Relaxed structures from a DFT study of interstitial C near the interface of nitrided SiO2 on the polar faces of 4H-SiC

They can include metastable forms and reference structures, such as a clean host or a free molecule. Learned potentials proposed many of the starting structures, and made any amorphous part.

A periodic cell (C84H3N13O62Si122, charge -2), relaxed in r2SCAN:
284
Lattice="11.0972 0 0 -0.4268 11.089 0 -0.4669 -0.38 26.8402" pbc="T T T"
C 8.014 0.648 0.567
C 2.05 2.046 0.72
C 3.305 7.275 0.697
C 0.202 7.925 0.697
C 10.164 2.904 0.832
C 6.329 6.639 0.785
C 1.22 5.041 0.876
N 8.4 8.773 0.899
N 5.409 9.563 0.89
N 10.567 10.946 0.913
N 5.032 1.359 0.956
N 4.161 4.245 0.987
N 9.255 5.785 1.027
N 2.465 10.234 0.955
N 7.217 3.459 1.131
Si 5.916 4.739 1.19
Si 9.751 1.106 1.328
Si 5.036 7.844 1.315
Si 2.007 8.528 1.332
Si 10.057 9.267 1.317
Si 7.117 9.977 1.27
Si 1.596 0.311 1.367
Si 6.724 1.833 1.418
Si 3.777 2.576 1.382
Si 0.791 3.313 1.442
Si 2.965 5.487 1.426
Si 8.044 7.054 1.396
Si 4.157 10.749 1.387
Si 8.811 4.079 1.491
Si -0.159 6.223 1.479
C 9.698 1.11 3.233
C 5.883 4.801 3.229
C 4.997 7.772 3.234
C 2.003 8.48 3.237
C 10.141 9.221 3.228
C 7.143 10.004 3.205
C 1.594 0.365 3.262
C 6.724 1.804 3.299
C 3.732 2.568 3.279
C 0.77 3.317 3.311
C 8.871 4.067 3.348
C 2.896 5.551 3.299
C -0.105 6.271 3.333
C 7.995 7.041 3.288
C 4.151 10.713 3.277
Si 6.287 0.105 3.906
Si 3.305 0.855 3.904
Si 0.317 1.587 3.894
Si 8.423 2.331 3.909
Si 5.455 3.091 3.88
Si 2.481 3.816 3.917
Si 10.572 4.547 3.944
Si 7.555 5.304 3.896
Si 4.622 6.03 3.868
Si 1.609 6.769 3.909
Si 9.696 7.519 3.911
Si 6.715 8.274 3.869
Si 3.72 8.989 3.883
Si 0.736 9.724 3.878
Si 8.851 10.464 3.859
C 6.291 0.113 5.81
C 3.308 0.86 5.804
C 0.319 1.594 5.792
C 8.433 2.333 5.804
C 5.451 3.082 5.79
C 2.467 3.822 5.807
C 10.574 4.558 5.824
C 7.575 5.31 5.802
C 4.602 6.045 5.785
C 1.607 6.779 5.808
C 9.711 7.523 5.805
C 6.716 8.267 5.783
C 3.721 8.992 5.793
C 0.745 9.724 5.784
C 8.854 10.465 5.771
Si 1.599 0.357 6.404
Si 9.708 1.095 6.402
Si 6.721 1.846 6.416
Si 3.75 2.59 6.41
Si 0.758 3.323 6.413
Si 8.849 4.073 6.406
Si 5.871 4.81 6.413
Si 2.9 5.551 6.409
Si -0.107 6.293 6.417
Si 7.997 7.033 6.415
Si 5.011 7.765 6.409
Si 2.022 8.5 6.427
Si 10.134 9.242 6.415
Si 7.146 9.978 6.416
Si 4.154 10.713 6.425
C 1.596 0.354 8.292
C 9.703 1.093 8.287
C 6.718 1.852 8.314
C 3.746 2.592 8.299
C 0.752 3.325 8.301
C 8.842 4.078 8.288
C 5.862 4.811 8.315
C 2.893 5.552 8.3
C -0.119 6.298 8.301
C 7.995 7.032 8.32
C 5.006 7.766 8.314
C 2.017 8.499 8.332
C 10.133 9.249 8.317
C 7.142 9.981 8.315
C 4.151 10.715 8.326
Si -0.105 -0.116 8.942
Si 7.997 0.618 8.938
Si 5.011 1.356 8.943
Si 2.047 2.07 8.894
Si 10.107 2.828 8.874
Si 7.143 3.583 8.935
Si 4.158 4.317 8.948
Si 1.178 5.084 8.896
Si 9.28 5.793 8.936
Si 6.284 6.535 8.944
Si 8.425 8.76 8.943
Si 5.433 9.483 8.95
Si 3.302 7.269 8.958
Si 0.304 8.011 8.957
Si 2.441 10.223 8.959
C 10.096 2.829 10.729
C 7.996 0.624 10.839
C 5.002 1.358 10.842
C 2.051 2.062 10.761
C 7.146 3.589 10.836
C 1.173 5.097 10.763
C 9.28 5.793 10.843
C 6.283 6.538 10.846
C 8.422 8.77 10.844
C -0.101 -0.104 10.852
C 4.154 4.32 10.865
C 3.289 7.263 10.87
C 0.286 8.011 10.871
C 5.421 9.476 10.857
C 2.43 10.219 10.875
Si 0.74 3.326 11.167
Si 9.716 1.138 11.445
Si 6.709 1.865 11.444
Si 8.873 4.056 11.445
Si 7.998 7.039 11.442
Si 1.601 0.39 11.511
Si 3.711 2.59 11.468
Si 5.874 4.814 11.479
Si 2.85 5.535 11.495
Si -0.11 6.269 11.495
Si 4.993 7.745 11.495
Si 1.992 8.486 11.494
Si 10.126 9.274 11.483
Si 7.127 9.992 11.46
Si 4.146 10.719 11.468
C 0.744 3.322 12.896
C 9.732 1.167 13.347
C 6.691 1.88 13.318
C 8.006 7.054 13.311
C 3.697 2.607 13.38
C 8.909 4.048 13.37
C 5.911 4.828 13.399
C 2.832 5.5 13.435
C 4.977 7.718 13.424
C 1.975 8.483 13.385
C 10.12 9.311 13.4
C 7.12 10.004 13.353
C 4.145 10.705 13.363
C 1.601 0.414 13.502
C -0.12 6.248 13.455
Si 6.262 0.155 13.948
Si 0.365 1.83 13.921
Si 8.414 2.357 13.927
Si 2.227 3.733 13.911
Si -0.367 4.379 13.915
Si 7.667 5.327 13.929
Si 3.692 8.979 13.937
Si 3.341 0.883 14.004
Si 5.429 3.125 13.991
Si 9.685 7.58 13.96
Si 6.707 8.259 13.978
Si 8.812 10.553 13.959
Si 4.558 5.96 14.055
Si 1.574 6.729 14.084
Si 0.726 9.746 14.077
C 0.745 3.299 15.218
H 6.718 8.252 15.461
O 3.641 0.967 15.636
O 8.391 2.198 15.572
O 7.943 5.455 15.552
O 3.497 8.933 15.566
O 8.553 10.744 15.6
N 6.304 0.408 15.695
O 4.554 5.688 15.701
N 9.51 7.779 15.675
N 5.386 3.106 15.759
N 0.745 9.432 15.832
N 1.632 6.794 15.873
Si 7.921 0.765 16.2
Si 5.061 1.464 16.288
H 0.729 3.275 16.308
Si 2.14 8.435 16.302
Si 8.973 6.333 16.439
Si 5.012 4.501 16.729
O 10.339 5.455 16.727
Si -0.619 8.781 16.7
Si 0.604 6.261 17.18
O 6.105 5.199 17.719
O 8.193 6.807 17.747
O 0.033 7.694 17.731
O 7.891 0.909 17.779
O 3.917 3.934 17.828
O 2.602 8.425 17.833
O 9.749 9.687 17.827
O 4.903 1.51 17.904
Si 6.843 6.39 18.519
O 1.148 5.669 18.612
Si 3.985 2.582 18.733
O 5.924 7.718 18.69
O 0.256 0.667 18.784
O 2.489 2 18.903
Si 9.988 10.492 19.203
Si 7.595 0.422 19.283
O 5.996 10.381 19.326
Si 2.453 8.873 19.363
O 2.05 10.44 19.352
Si 1.697 0.762 19.528
O 8.979 -0.224 19.762
Si 5.518 8.875 19.757
O 7.388 5.859 19.934
O 10.084 6.255 20.043
Si 0.63 6.41 20.005
O 3.927 8.809 20.019
O 1.403 7.862 20.085
O 7.394 1.765 20.15
O 4.605 2.759 20.199
O -0.4 9.857 20.552
Si 8.766 5.571 20.735
O 8.861 3.942 20.858
O 1.388 0.924 21.121
O 6.245 8.5 21.142
Si 7.858 2.761 21.358
O 1.074 5.684 21.376
Si 5.064 2.599 21.741
Si 0.182 10.747 21.809
O 6.466 3.412 21.899
O 7.586 10.528 22.109
O 5.433 1.08 22.186
O 8.583 6.211 22.189
O 8.606 1.919 22.524
Si 6.653 9.274 22.492
O 10.501 0.145 22.741
O 3.835 3.032 22.669
O 1.242 9.987 22.76
Si 8.944 0.405 23.004
Si 1.142 5.768 22.989
O 5.361 9.84 23.26
O 1.654 4.314 23.44
O 6.279 5.936 23.424
Si 7.703 6.687 23.445
O 7.487 8.282 23.412
O 2.144 6.932 23.457
Si 5.289 0.246 23.573
O -0.25 6.091 23.724
O 3.731 0.186 23.904
Si 3.072 3.715 23.919
Si 1.986 10.397 24.154
O 4.023 4.921 24.344
O 4.445 7.525 24.428
O 8.599 0.023 24.55
Si 5.156 6.067 24.602
O 6.135 0.873 24.816
O 8.519 6.472 24.806
Si 2.868 7.56 24.755
O 2.36 9.065 24.946
O 1.48 0.218 25.083
O 2.634 2.633 25.051
Si 10.024 6.033 25.12
O -0.05 2.207 25.221
O 8.277 2.344 25.383
O 9.929 4.462 25.503
Si 7.599 0.854 25.556
Si 1.435 1.721 25.689
Si 9.726 2.904 25.87
O 2.553 6.713 26.106
O -0.355 7.135 26.112
C 5.799 5.807 26.224
O 5.776 4.436 26.294
H 0.789 4.672 26.626

A periodic cell (C84H3N13O62Si122, charge -1, net moment 1 μB), relaxed in r2SCAN:
284
Lattice="11.0972 0 0 -0.4268 11.089 0 -0.4669 -0.38 26.8402" pbc="T T T"
C 8.013 0.655 0.569
C 2.051 2.051 0.72
C 3.309 7.28 0.706
C 0.204 7.93 0.694
C 10.165 2.908 0.831
C 6.336 6.639 0.768
C 1.219 5.049 0.876
N 8.405 8.781 0.899
N 5.415 9.57 0.893
N 10.568 10.953 0.913
N 5.032 1.362 0.962
N 4.158 4.25 0.996
N 9.25 5.792 1.032
N 2.466 10.24 0.956
N 7.219 3.466 1.135
Si 5.911 4.731 1.188
Si 9.751 1.11 1.327
Si 5.042 7.856 1.323
Si 2.007 8.534 1.33
Si 10.061 9.276 1.313
Si 7.123 9.984 1.268
Si 1.597 0.316 1.364
Si 6.725 1.84 1.417
Si 3.776 2.58 1.384
Si 0.791 3.318 1.441
Si 2.962 5.49 1.429
Si 8.043 7.066 1.389
Si 4.157 10.753 1.385
Si 8.816 4.081 1.49
Si -0.159 6.228 1.477
C 9.7 1.113 3.234
C 5.879 4.801 3.229
C 4.997 7.772 3.232
C 2.002 8.483 3.235
C 10.139 9.224 3.228
C 7.143 10.006 3.206
C 1.595 0.367 3.261
C 6.724 1.807 3.299
C 3.729 2.57 3.281
C 0.768 3.32 3.311
C 8.87 4.07 3.347
C 2.895 5.552 3.303
C -0.105 6.273 3.331
C 7.992 7.042 3.28
C 4.151 10.714 3.276
Si 6.286 0.108 3.909
Si 3.304 0.856 3.906
Si 0.317 1.591 3.894
Si 8.422 2.332 3.91
Si 5.452 3.09 3.881
Si 2.477 3.816 3.919
Si 10.571 4.549 3.944
Si 7.553 5.305 3.898
Si 4.619 6.029 3.874
Si 1.608 6.772 3.911
Si 9.696 7.519 3.908
Si 6.711 8.275 3.868
Si 3.718 8.989 3.881
Si 0.735 9.725 3.878
Si 8.849 10.468 3.858
C 6.286 0.113 5.81
C 3.303 0.858 5.804
C 0.314 1.594 5.792
C 8.428 2.333 5.805
C 5.448 3.08 5.79
C 2.463 3.821 5.808
C 10.57 4.557 5.824
C 7.569 5.309 5.801
C 4.598 6.044 5.786
C 1.601 6.779 5.807
C 9.701 7.522 5.802
C 6.709 8.266 5.783
C 3.718 8.989 5.792
C 0.739 9.723 5.783
C 8.848 10.465 5.77
Si 1.595 0.357 6.404
Si 9.704 1.095 6.402
Si 6.717 1.845 6.417
Si 3.746 2.588 6.41
Si 0.753 3.322 6.415
Si 8.845 4.073 6.405
Si 5.866 4.809 6.414
Si 2.895 5.551 6.41
Si -0.112 6.292 6.416
Si 7.99 7.031 6.415
Si 5.006 7.764 6.412
Si 2.018 8.499 6.427
Si 10.13 9.242 6.413
Si 7.141 9.979 6.416
Si 4.151 10.712 6.424
C 1.595 0.354 8.29
C 9.702 1.093 8.286
C 6.717 1.851 8.315
C 3.745 2.592 8.297
C 0.749 3.325 8.301
C 8.839 4.079 8.287
C 5.86 4.81 8.314
C 2.891 5.552 8.298
C -0.121 6.299 8.298
C 7.993 7.032 8.318
C 5.004 7.765 8.314
C 2.015 8.5 8.331
C 10.131 9.249 8.315
C 7.14 9.981 8.315
C 4.149 10.715 8.325
Si -0.106 -0.116 8.94
Si 7.997 0.618 8.938
Si 5.008 1.356 8.943
Si 2.047 2.069 8.892
Si 10.104 2.828 8.872
Si 7.142 3.583 8.936
Si 4.157 4.317 8.947
Si 1.177 5.085 8.893
Si 9.279 5.794 8.935
Si 6.283 6.535 8.944
Si 8.424 8.76 8.944
Si 5.431 9.482 8.95
Si 3.3 7.269 8.957
Si 0.303 8.012 8.957
Si 2.44 10.224 8.96
C 10.095 2.829 10.726
C -0.1 -0.104 10.849
C 7.998 0.626 10.841
C 5.002 1.359 10.843
C 2.054 2.061 10.758
C 7.148 3.59 10.836
C 1.175 5.099 10.759
C 9.281 5.794 10.842
C 6.284 6.538 10.845
C 8.425 8.771 10.843
C 4.156 4.321 10.862
C 3.289 7.264 10.87
C 0.288 8.011 10.87
C 5.424 9.476 10.855
C 2.432 10.222 10.876
Si 0.741 3.328 11.159
Si 9.718 1.137 11.444
Si 6.709 1.866 11.446
Si 8.874 4.058 11.443
Si 7.998 7.04 11.442
Si 1.598 0.388 11.507
Si 3.714 2.594 11.466
Si 5.874 4.816 11.48
Si 2.854 5.534 11.493
Si -0.112 6.27 11.493
Si 4.995 7.745 11.497
Si 1.994 8.489 11.494
Si 10.127 9.275 11.484
Si 7.129 9.992 11.461
Si 4.149 10.719 11.467
C 0.741 3.324 12.886
C 9.733 1.167 13.347
C 6.692 1.88 13.317
C 8.005 7.053 13.31
C 3.696 2.607 13.379
C 8.908 4.048 13.367
C 5.911 4.829 13.398
C 2.831 5.5 13.434
C 4.975 7.72 13.423
C 1.974 8.482 13.382
C 10.118 9.31 13.397
C 7.118 10.004 13.353
C 4.144 10.708 13.361
C 1.599 0.413 13.502
C -0.121 6.249 13.453
Si 0.366 1.835 13.91
Si 8.413 2.357 13.933
Si 2.221 3.733 13.899
Si -0.367 4.38 13.911
Si 7.667 5.327 13.932
Si 3.691 8.98 13.938
Si 6.262 0.156 13.951
Si 3.341 0.884 14.011
Si 5.431 3.125 13.993
Si 9.683 7.58 13.963
Si 6.706 8.259 13.98
Si 8.81 10.552 13.96
Si 4.557 5.961 14.056
Si 1.574 6.73 14.09
Si 0.724 9.742 14.078
C 0.743 3.299 15.209
H 6.716 8.251 15.462
O 3.642 0.968 15.637
O 8.393 2.197 15.574
O 7.947 5.453 15.55
O 3.492 8.941 15.564
O 8.555 10.745 15.598
N 6.305 0.408 15.695
O 4.549 5.682 15.697
N 9.505 7.78 15.675
N 5.385 3.106 15.757
N 0.74 9.433 15.829
N 1.635 6.798 15.872
Si 7.922 0.763 16.205
Si 5.062 1.464 16.293
H 0.729 3.274 16.298
Si 2.137 8.441 16.306
Si 8.976 6.331 16.441
Si 5.012 4.501 16.733
O 10.347 5.454 16.712
Si -0.624 8.783 16.703
Si 0.607 6.262 17.18
O 6.107 5.201 17.715
O 0.032 7.694 17.727
O 7.891 0.906 17.782
O 3.916 3.933 17.826
O 8.201 6.799 17.75
O 2.6 8.435 17.833
O 9.744 9.686 17.83
O 4.904 1.511 17.906
Si 6.848 6.387 18.523
O 1.152 5.668 18.608
Si 3.987 2.584 18.737
O 5.935 7.718 18.69
O 0.269 0.657 18.782
O 2.495 2 18.915
Si 9.993 10.49 19.206
Si 7.6 0.422 19.29
O 6.004 10.378 19.334
Si 2.46 8.872 19.369
O 2.064 10.441 19.369
Si 1.703 0.76 19.537
O 8.988 -0.213 19.769
Si 5.525 8.871 19.76
O 7.39 5.854 19.937
O 10.089 6.249 20.037
Si 0.634 6.409 20.004
O 3.934 8.798 20.02
O 1.407 7.859 20.084
O 7.395 1.768 20.155
O 4.617 2.767 20.197
O -0.397 9.851 20.555
Si 8.772 5.57 20.733
O 8.864 3.942 20.87
O 1.386 0.92 21.128
O 6.248 8.493 21.148
Si 7.862 2.76 21.365
O 1.077 5.684 21.377
Si 5.067 2.594 21.739
Si 0.183 10.739 21.812
O 6.468 3.405 21.913
O 7.584 10.528 22.112
O 5.428 1.073 22.183
O 8.597 6.223 22.185
O 8.613 1.917 22.529
Si 6.651 9.274 22.494
O 10.504 0.133 22.749
O 3.831 3.022 22.663
O 1.243 9.979 22.767
Si 8.947 0.401 23.003
Si 1.139 5.764 22.988
O 5.36 9.836 23.265
O 1.646 4.309 23.442
O 6.295 5.931 23.417
Si 7.715 6.693 23.437
O 7.485 8.285 23.421
O 2.143 6.924 23.468
Si 5.287 0.242 23.571
O -0.253 6.091 23.724
O 3.73 0.183 23.912
Si 3.066 3.706 23.907
Si 1.986 10.391 24.158
O 4.019 4.916 24.328
O 4.451 7.516 24.428
O 8.602 0.024 24.554
Si 5.154 6.053 24.564
O 6.133 0.873 24.816
O 8.512 6.469 24.812
Si 2.873 7.558 24.756
O 2.364 9.059 24.956
O 1.482 0.211 25.093
O 2.636 2.631 25.052
Si 10.023 6.035 25.118
O -0.049 2.208 25.224
O 8.273 2.349 25.387
Si 7.597 0.856 25.548
O 9.929 4.466 25.511
Si 1.437 1.718 25.684
Si 9.726 2.905 25.865
O 2.591 6.705 26.115
O -0.35 7.133 26.113
C 5.786 5.771 26.205
O 5.745 4.413 26.288
H 0.789 4.677 26.625

A periodic cell (C84H3N13O62Si122), relaxed in r2SCAN:
284
Lattice="11.0972 0 0 -0.4268 11.089 0 -0.4669 -0.38 26.8402" pbc="T T T"
C 8.01 0.668 0.564
C 2.05 2.058 0.719
C 6.321 6.586 0.744
C 3.317 7.281 0.712
C 0.206 7.934 0.689
C 10.161 2.915 0.828
C 1.221 5.052 0.873
N 8.394 8.777 0.888
N 5.417 9.567 0.885
N 10.563 10.957 0.907
N 5.029 1.366 0.955
N 4.169 4.255 1.016
N 9.245 5.799 1.02
N 2.465 10.244 0.951
N 7.199 3.503 1.109
Si 9.749 1.115 1.327
Si 5.888 4.71 1.33
Si 5.035 7.875 1.33
Si 2.005 8.542 1.328
Si 10.061 9.281 1.308
Si 7.122 9.995 1.27
Si 1.594 0.32 1.363
Si 6.72 1.849 1.409
Si 3.77 2.573 1.391
Si 0.789 3.321 1.443
Si 2.953 5.497 1.446
Si 8.053 7.072 1.381
Si 4.152 10.756 1.383
Si 8.819 4.089 1.49
Si -0.155 6.234 1.475
C 9.699 1.117 3.23
C 5.003 7.767 3.223
C 2.002 8.482 3.229
C 10.135 9.225 3.218
C 7.142 10.01 3.199
C 1.591 0.367 3.256
C 6.724 1.817 3.288
C 3.726 2.57 3.281
C 0.765 3.322 3.308
C 8.865 4.073 3.342
C 5.872 4.802 3.261
C 2.891 5.553 3.308
C -0.109 6.274 3.325
C 7.979 7.039 3.261
C 4.152 10.716 3.269
Si 6.286 0.114 3.907
Si 3.299 0.854 3.909
Si 0.315 1.592 3.897
Si 8.422 2.334 3.914
Si 5.444 3.077 3.901
Si 2.472 3.814 3.927
Si 10.57 4.549 3.947
Si 7.56 5.306 3.914
Si 4.607 6.036 3.895
Si 1.602 6.775 3.916
Si 9.694 7.521 3.903
Si 6.711 8.282 3.872
Si 3.716 8.992 3.879
Si 0.733 9.726 3.877
Si 8.849 10.472 3.859
C 6.286 0.117 5.803
C 3.301 0.858 5.801
C 0.313 1.595 5.789
C 8.426 2.335 5.802
C 5.446 3.081 5.795
C 2.461 3.821 5.809
C 10.567 4.558 5.82
C 7.567 5.311 5.802
C 4.595 6.046 5.791
C 1.598 6.78 5.805
C 9.695 7.522 5.793
C 6.708 8.268 5.778
C 3.719 8.989 5.785
C 0.738 9.723 5.777
C 8.847 10.467 5.765
Si 1.593 0.357 6.407
Si 9.703 1.096 6.405
Si 6.718 1.845 6.424
Si 3.742 2.587 6.418
Si 0.751 3.323 6.42
Si 8.845 4.073 6.412
Si 5.864 4.81 6.424
Si 2.89 5.551 6.417
Si -0.117 6.293 6.418
Si 7.988 7.034 6.421
Si 5.005 7.767 6.419
Si 2.017 8.501 6.429
Si 10.127 9.244 6.414
Si 7.141 9.982 6.418
Si 4.15 10.713 6.426
C 1.594 0.354 8.288
C 9.701 1.093 8.284
C 6.716 1.851 8.315
C 3.744 2.593 8.297
C 0.747 3.326 8.299
C 8.838 4.08 8.286
C 5.859 4.811 8.314
C 2.889 5.553 8.298
C -0.123 6.301 8.294
C 7.992 7.034 8.316
C 5.003 7.767 8.313
C 2.015 8.502 8.328
C 10.129 9.249 8.31
C 7.139 9.983 8.311
C 4.149 10.715 8.321
Si -0.106 -0.116 8.941
Si 7.997 0.619 8.941
Si 5.007 1.356 8.946
Si 2.045 2.069 8.895
Si 10.103 2.829 8.875
Si 7.141 3.583 8.941
Si 1.174 5.086 8.896
Si 9.278 5.796 8.938
Si 6.282 6.537 8.947
Si 8.423 8.761 8.946
Si 4.155 4.318 8.951
Si 3.298 7.27 8.96
Si 0.302 8.013 8.958
Si 5.431 9.484 8.952
Si 2.439 10.226 8.961
C 10.095 2.829 10.725
C -0.1 -0.104 10.848
C 7.998 0.626 10.839
C 5.002 1.359 10.841
C 2.053 2.062 10.757
C 7.148 3.591 10.836
C 1.174 5.1 10.758
C 9.28 5.795 10.841
C 6.284 6.539 10.844
C 8.424 8.772 10.841
C 4.156 4.322 10.861
C 3.289 7.265 10.868
C 0.288 8.012 10.868
C 5.424 9.477 10.853
C 2.432 10.223 10.873
Si 0.741 3.328 11.162
Si 9.718 1.137 11.446
Si 6.709 1.867 11.448
Si 8.874 4.059 11.446
Si 7.999 7.042 11.445
Si 1.598 0.389 11.509
Si 3.713 2.595 11.468
Si 5.874 4.816 11.483
Si 2.853 5.535 11.494
Si -0.112 6.271 11.496
Si 4.995 7.746 11.498
Si 1.993 8.49 11.495
Si 10.127 9.275 11.486
Si 7.13 9.992 11.463
Si 4.149 10.72 11.469
C 0.742 3.325 12.887
C 9.734 1.168 13.347
C 6.693 1.881 13.317
C 8.005 7.055 13.31
C 3.697 2.608 13.378
C 8.909 4.049 13.368
C 5.911 4.829 13.397
C 2.832 5.5 13.432
C 4.976 7.72 13.421
C 1.976 8.483 13.38
C 10.12 9.311 13.397
C 7.119 10.005 13.352
C 4.145 10.709 13.359
C 1.599 0.413 13.501
C -0.121 6.25 13.452
Si 0.366 1.836 13.911
Si 8.414 2.357 13.934
Si 2.222 3.734 13.9
Si -0.366 4.381 13.913
Si 7.667 5.328 13.933
Si 3.692 8.981 13.937
Si 6.263 0.156 13.952
Si 3.341 0.885 14.01
Si 5.431 3.126 13.994
Si 9.683 7.581 13.966
Si 6.706 8.26 13.981
Si 8.811 10.553 13.961
Si 4.558 5.962 14.055
Si 1.575 6.731 14.087
Si 0.726 9.742 14.079
C 0.744 3.3 15.209
H 6.715 8.252 15.462
O 3.643 0.968 15.635
O 8.394 2.197 15.575
O 7.945 5.455 15.552
O 3.496 8.942 15.562
O 8.558 10.744 15.599
N 6.307 0.408 15.695
O 4.552 5.684 15.697
N 9.506 7.781 15.678
N 5.385 3.107 15.757
N 0.744 9.432 15.83
N 1.638 6.798 15.866
Si 7.924 0.763 16.205
Si 5.063 1.464 16.29
H 0.73 3.274 16.298
Si 2.142 8.439 16.303
Si 8.977 6.33 16.442
Si 5.013 4.502 16.731
O 10.349 5.453 16.709
Si -0.619 8.782 16.705
Si 0.611 6.259 17.172
O 6.104 5.201 17.721
O 0.038 7.69 17.727
O 7.894 0.904 17.784
O 3.914 3.933 17.822
O 8.204 6.793 17.756
O 2.61 8.424 17.83
O 9.755 9.687 17.835
O 4.902 1.508 17.903
Si 6.847 6.387 18.523
O 1.161 5.665 18.601
Si 3.984 2.582 18.727
O 5.938 7.72 18.697
O 0.26 0.667 18.806
O 2.493 2.002 18.919
Si 9.993 10.489 19.213
Si 7.602 0.42 19.289
O 6.002 10.381 19.343
Si 2.462 8.872 19.36
O 2.057 10.437 19.352
Si 1.706 0.758 19.539
O 8.984 -0.225 19.775
Si 5.523 8.874 19.76
O 7.39 5.861 19.945
O 10.096 6.245 20.026
Si 0.64 6.412 19.986
O 3.933 8.803 20.024
O 1.41 7.861 20.082
O 7.399 1.764 20.161
O 4.622 2.764 20.187
O -0.398 9.847 20.565
Si 8.78 5.572 20.72
O 8.861 3.947 20.88
O 1.411 0.904 21.139
O 6.241 8.495 21.157
Si 7.862 2.759 21.365
O 1.08 5.692 21.369
Si 5.068 2.578 21.722
Si 0.192 10.732 21.816
O 6.463 3.393 21.923
O 7.594 10.528 22.123
O 5.421 1.058 22.177
O 8.628 6.238 22.177
O 8.616 1.921 22.535
Si 6.654 9.28 22.493
O 3.824 3.002 22.648
O 10.516 0.139 22.755
O 1.24 9.964 22.784
Si 8.96 0.407 23.002
Si 1.138 5.768 22.974
O 5.37 9.834 23.287
O 1.637 4.309 23.434
O 6.354 5.9 23.439
Si 7.76 6.708 23.426
O 7.479 8.284 23.43
O 2.158 6.91 23.476
Si 5.288 0.241 23.57
O -0.247 6.104 23.723
O 3.734 0.174 23.927
Si 3.049 3.686 23.877
Si 1.989 10.383 24.165
O 4.023 4.905 24.284
O 4.471 7.502 24.419
Si 5.145 6.039 24.474
O 8.613 0.038 24.559
O 6.133 0.888 24.811
O 8.515 6.469 24.827
Si 2.881 7.555 24.754
O 2.635 2.638 25.05
O 2.378 9.05 24.97
O 1.489 0.205 25.106
Si 10.037 6.036 25.117
O -0.049 2.205 25.223
O 8.264 2.367 25.391
Si 7.598 0.865 25.538
O 9.938 4.469 25.509
Si 1.438 1.716 25.683
Si 9.728 2.907 25.859
O 2.679 6.677 26.117
O -0.329 7.133 26.109
O 5.61 4.416 26.249
C 5.702 5.673 26.224
H 0.797 4.677 26.622
